Calculated properties

Calculations on cubic Ru2NbIn(1 1 0) in Fm-3m (Ru2NbIn termination above Ru2NbIn) with r²SCAN yield a workfunction of 4.44 eV. Calculations on H_i in triclinic FeSi4P4 in P1 (in the growth that favours it most) with r2SCAN with HSE06 band edges yield a defect formation energy E^f for a mid-gap Fermi level of 1.04 eV.